Simulation summary

BeH₃BO₄ (space group P1) | r2SCAN+rVV10 | ρ: 2.46 g/cm3 | formation energy with respect to competing phases: 93 meV atom⁻¹ | cohesive energy (E_coh): 5.04 eV per atom
KSbS₂ (space group C2/c) | r2SCAN+rVV10 | ρ: 3.26 g/cm3 | formation energy with respect to competing phases: -24 meV atom⁻¹ | cohesive energy (E_coh): 3.34 eV per atom; vs experimental value: density 3.26 g/cm³ (monoclinic, X-ray density)
BaCo₂(PO₄)₂·H₂O (space group C2) | r2SCAN meta-GGA | ρ: 4.11 g/cm3 | formation energy with respect to competing phases: 10 meV atom⁻¹ | cohesive energy (E_coh): 5.12 eV per atom
Ru2P (space group Pnma) | GGA-PBE | ρ: 9.67 g/cm3 | formation energy with respect to competing phases: -25 meV atom⁻¹ | cohesive energy (E_coh): 6.07 eV per atom | electronic DOS g(EF): 0.88 per eV per atom; vs experimental value: density 9.855 g/cm³ (x-ray)
Hg₃Tl₂Se₃S (space group Cc) | r2SCAN+rVV10 | ρ: 8.69 g/cm3 | formation energy with respect to competing phases: 1 meV atom⁻¹ | cohesive energy (E_coh): 2.34 eV per atom
PbCdOF2 (space group P3m1) | r2SCAN meta-GGA | ρ: 7.77 g/cm3 | formation energy with respect to competing phases: 125 meV atom⁻¹ | cohesive energy (E_coh): 3.61 eV per atom
Eu2PO3N (space group C2/m) | r2SCAN+rVV10 | ρ: 7.11 g/cm3 | formation energy with respect to competing phases: 38 meV atom⁻¹ | cohesive energy (E_coh): 5.71 eV per atom
LiMnCrF6 (space group R3) | GGA-PBE | ρ: 3.39 g/cm3 | formation energy with respect to competing phases: 1 meV atom⁻¹ | cohesive energy (E_coh): 4.46 eV per atom; vs experimental value: LiMnCrF6 (trigonal, P321): density 3.698 g/cm³ (X-ray density)
MnCoAc₂O₆ (space group C2/m) | PBE+U | ρ: 8.71 g/cm3
Ta₃La₂Rb₃O₁₂ (space group R3m) | r2SCAN meta-GGA | ρ: 7.02 g/cm3 | cohesive energy (E_coh): 6.45 eV per atom
WSrBa₂O₆ (space group Fm-3m) | r2SCAN meta-GGA | ρ: 6.68 g/cm3 | formation energy with respect to competing phases: 23 meV atom⁻¹ | cohesive energy (E_coh): 6.06 eV per atom
TlYI4 (space group P21/c) | r2SCAN meta-GGA | ρ: 4.58 g/cm3 | formation energy with respect to competing phases: 21 meV atom⁻¹ | cohesive energy (E_coh): 3.20 eV per atom